{"formula": "SiO2(101) (α-cristobalite, 4.9 single silanols/nm²)", "case": "band of the C-H stretch of CH bonded to two C and Ru (5 modes per cell) at the reacting site before the step O-Ru(C5H5)(CO)2* + H2O → O-Ru(OH)(CO)2* + CpH (earlier: RuCpEt(CO)2 binds at O-H and loses Et as C2H6), 1.6 nm² cell", "xc": "DFT-PBEsol", "remark": "such values missed their lab check in r2SCAN+rVV10", "intensity-weighted harmonic frequency ΣI_iω_i/ΣI_i [cm-1]": 3158}